Computed values

## K4W2O6S2·3H2O (C2/c)
DFT-r2SCAN results
electrons per atom (filled shells, K 3p): 6.0
band centre from the valence band top (filled shells, K 3p): -11.51 eV
electrons per atom (filled shells, W 5d): 3.5
band centre from the valence band top (filled shells, W 5d): -3.53 eV
electrons per atom (filled shells, O 2p): 4.9
band centre from the valence band top (filled shells, O 2p): -2.61 eV

## ScZr2SnC (P4/mmm)
DFT-r2SCAN results
electrons per atom (filled shells, Sn 5p): 3.1
band centre from the Fermi level (filled shells, Sn 5p): -3.21 eV
electrons per atom (filled shells, C 2p): 3.3
band centre from the Fermi level (filled shells, C 2p): -3.56 eV